DFT results

Within PET-OMat-S (machine-learned potential), the (10-10) surface of WAl5 (P6322) (12.6 Å film) is found to have a surface energy per unit area of 1.99 J m-2. Within PET-OMat-S (machine-learned potential), intermetallic CoPdNi (P3m1, no. 156) is found to have a ΔH$_f$ of 0.07 eV/atom.